First-principles data

When a freestanding (110)-oriented monoclinic Hf0.5Zr0.5O2 (P21/c) thin film with a thickness of 8 cation layers (1 additional O incorporated as peroxide at each surface, cell area 38 Å², Hf and Zr on alternating atomic planes) is calculated with r²SCAN+rVV10 (remark: not checked against measurements), the separation of cation layers 7 and 8 (layer 1 at the face with the higher vacuum level) is 1.242 angstrom.